CuNb5 (Cmmm) by r²SCAN -> volume 17.2 Å³ per atom